DFT-PBE gives the (11-20) surface plane of trigonal Sn2GeSi (No. 156) (8.6 Å film, hydrogen-capped) a distance between the slab's top and bottom atomic planes, not counting H of 6.874 Å and a shortest distance between non-H atoms of 2.449 Å.
DFT-PBEsol predicts that the (001) surface plane of diamond cubic Sn (9.8 Å film, hydrogen-capped) has a distance between the slab's top and bottom atomic planes, not counting H of 8.040 Å and a shortest distance between non-H atoms of 2.806 Å.
DFT-PBEsol predicts that the (100) surface plane of tetragonal Ge3Si (No. 115) (9.9 Å film, hydrogen-capped) has a distance between the slab's top and bottom atomic planes, not counting H of 7.925 Å and a shortest distance between non-H atoms of 2.392 Å.
DFT-PBE predicts that the (111) surface plane of cubic C (No. 227) (18.6 Å film, hydrogen-capped) has a distance between the slab's top and bottom atomic planes, not counting H of 16.98 Å and a shortest distance between non-H atoms of 1.538 Å.
DFT (LDA) predicts that the (11-20) surface plane of trigonal GeSi3 (No. 156) (7.7 Å film, hydrogen-capped) has a distance between the slab's top and bottom atomic planes, not counting H of 5.800 Å and a shortest distance between non-H atoms of 2.332 Å.
DFT-PBEsol gives the (11-20) surface plane of hexagonal diamond Si (7.6 Å film, hydrogen-capped) a distance between the slab's top and bottom atomic planes, not counting H of 5.710 Å and a shortest distance between non-H atoms of 2.344 Å.
DFT-r2SCAN predicts that the (001) surface plane of monoclinic Ge2Si (No. 15) (6.5 Å film, hydrogen-capped) has a distance between the slab's top and bottom atomic planes, not counting H of 3.962 Å and a shortest distance between non-H atoms of 2.346 Å.
DFT-r2SCAN gives the (11-20) surface plane of trigonal Ge3Sn (No. 156) (6.2 Å film, hydrogen-capped) a distance between the slab's top and bottom atomic planes, not counting H of 4.270 Å and a shortest distance between non-H atoms of 2.448 Å.
DFT-PBEsol predicts that the (11-20) surface of Si2GeSn (R3m) (8.2 Å film, hydrogen-capped) has a distance between the slab's top and bottom atomic planes, not counting H of 6.306 Å and a shortest distance between non-H atoms of 2.343 Å.
DFT-PBEsol gives the (11-20) surface plane of trigonal Sn3Ge2Si (No. 156) (8.6 Å film, hydrogen-capped) a distance between the slab's top and bottom atomic planes, not counting H of 6.866 Å and a shortest distance between non-H atoms of 2.412 Å.
DFT-PBEsol gives the (010) surface of GeSi2 (Imma) (5.8 Å film, hydrogen-capped) a distance between the slab's top and bottom atomic planes, not counting H of 3.909 Å and a shortest distance between non-H atoms of 2.350 Å.
DFT-PBE predicts that the (010) surface plane of orthorhombic SnSi2 (No. 44) (18.6 Å film, hydrogen-capped) has a distance between the slab's top and bottom atomic planes, not counting H of 16.46 Å and a shortest distance between non-H atoms of 2.363 Å.
DFT-PBE gives the (11-20) surface plane of trigonal Ge5Si (No. 156) (8.1 Å film, hydrogen-capped) a distance between the slab's top and bottom atomic planes, not counting H of 6.029 Å and a shortest distance between non-H atoms of 2.411 Å.
DFT-PBEsol gives the (11-20) surface plane of wurtzite SiGe (3.9 Å film, hydrogen-capped) a distance between the slab's top and bottom atomic planes, not counting H of 1.918 Å and a shortest distance between non-H atoms of 2.383 Å.
DFT-PBE gives the (11-20) surface plane of rhombohedral SnGe (No. 166) (6.6 Å film, hydrogen-capped) a distance between the slab's top and bottom atomic planes, not counting H of 4.598 Å and a shortest distance between non-H atoms of 2.504 Å.
DFT-PBEsol predicts that the (001) surface of diamond-cubic Ge (Fd-3m) (7.1 Å film, hydrogen-capped) has a distance between the slab's top and bottom atomic planes, not counting H of 5.587 Å and a shortest distance between non-H atoms of 2.441 Å.
DFT-PBEsol gives the (110) surface plane of zinc-blende SnC (8.9 Å film, hydrogen-capped) a distance between the slab's top and bottom atomic planes, not counting H of 7.098 Å and a shortest distance between non-H atoms of 2.155 Å.
DFT-PBE predicts that the (10-10) surface of 4H-SiC (P63mc) (5.4 Å film, hydrogen-capped) has a distance between the slab's top and bottom atomic planes, not counting H of 4.434 Å and a shortest distance between non-H atoms of 1.883 Å.
DFT-PBE predicts that the (100) surface plane of orthorhombic SnGeSi4 (No. 44) (6.0 Å film, hydrogen-capped) has a distance between the slab's top and bottom atomic planes, not counting H of 4.113 Å and a shortest distance between non-H atoms of 2.358 Å.
DFT-PBE predicts that the (11-20) surface plane of rhombohedral SnSiGe2 (No. 160) (8.3 Å film, hydrogen-capped) has a distance between the slab's top and bottom atomic planes, not counting H of 6.491 Å and a shortest distance between non-H atoms of 2.419 Å.
DFT-PBEsol predicts that the (001) surface plane of monoclinic SnGeSi (No. 12) (16.0 Å film, hydrogen-capped) has a distance between the slab's top and bottom atomic planes, not counting H of 14.40 Å and a shortest distance between non-H atoms of 2.349 Å.
DFT-PBEsol predicts that the (11-20) surface of SnSi2Ge3 (P3m1) (4.0 Å film, hydrogen-capped) has a distance between the slab's top and bottom atomic planes, not counting H of 2.179 Å and a shortest distance between non-H atoms of 2.379 Å.
DFT-PBE gives the (10-10) surface plane of trigonal SnSi3 (No. 164) (10.5 Å film, hydrogen-capped) a distance between the slab's top and bottom atomic planes, not counting H of 8.461 Å and a shortest distance between non-H atoms of 2.366 Å.
DFT-PBE gives the (11-20) surface of SnSi5 (P3m1) (8.0 Å film, hydrogen-capped) a distance between the slab's top and bottom atomic planes, not counting H of 6.417 Å and a shortest distance between non-H atoms of 2.354 Å.
DFT-PBE predicts that the (11-20) surface of Si3Ge2Sn (P3m1) (6.1 Å film, hydrogen-capped) has a distance between the slab's top and bottom atomic planes, not counting H of 4.376 Å and a shortest distance between non-H atoms of 2.371 Å.
DFT-PBEsol predicts that the (11-20) surface plane of trigonal SnGe4Si (No. 156) (6.1 Å film, hydrogen-capped) has a distance between the slab's top and bottom atomic planes, not counting H of 4.326 Å and a shortest distance between non-H atoms of 2.396 Å.
DFT-PBEsol gives the (100) surface plane of orthorhombic GeSi5 (No. 44) (7.8 Å film, hydrogen-capped) a distance between the slab's top and bottom atomic planes, not counting H of 5.811 Å and a shortest distance between non-H atoms of 2.343 Å.
DFT-PBE gives the (11-20) surface plane of trigonal Ge2Sn (No. 164) (6.4 Å film, hydrogen-capped) a distance between the slab's top and bottom atomic planes, not counting H of 4.319 Å and a shortest distance between non-H atoms of 2.474 Å.
DFT-PBE gives the (010) surface of GeSi7 (Cmm2) (14.2 Å film, hydrogen-capped) a distance between the slab's top and bottom atomic planes, not counting H of 12.88 Å and a shortest distance between non-H atoms of 2.358 Å.
DFT-r2SCAN predicts that the (11-20) surface plane of hexagonal SiSn (No. 186) (4.2 Å film, hydrogen-capped) has a distance between the slab's top and bottom atomic planes, not counting H of 2.075 Å and a shortest distance between non-H atoms of 2.578 Å.
DFT-PBE gives the (100) surface of GeSi4 (C2/m) (16.9 Å film, hydrogen-capped) a distance between the slab's top and bottom atomic planes, not counting H of 15.81 Å and a shortest distance between non-H atoms of 2.350 Å.
DFT-PBEsol gives the (110) surface plane of monoclinic Ge2Si3 (No. 12) (7.7 Å film, hydrogen-capped) a distance between the slab's top and bottom atomic planes, not counting H of 7.373 Å and a shortest distance between non-H atoms of 2.345 Å.